Computed values

Task: estimate the DFT (LDA) result for the neutral O self-interstitial (O$_\text{i}$) in manganese metagermanate [R3c] (40-atom simulation cell).
Answer: total spin moment m$_{s}$ of the cell 0.070 μB and maximum site-projected spin moment 4.716 μB

Q: What does DFT-PBE give for the (100) surface plane of PdPtSi$_{2}$ [Pmn2$_{1}$] (t$_{film}$ = 3.6 Å)?
A: The workfunction is 4.9 eV.

Q: What does DFT-PBEsol give for Hf3ZrO8 [I-42m]?
A: The highest Γ-point phonon frequency of the simulation cell is 699.1 cm⁻¹ and the excess enthalpy over a mechanical mixture of P42/nmc ZrO$_{2}$ and P42/nmc HfO$_{2}$ is 0.270 meV per atom.

Task: estimate the PET-OMat-S (machine-learned potential) result for the (11-20) surface of GeSi2C2Sn [P3m1] (3.5 Å film).
Answer: surface energy σ 0.7 J m⁻²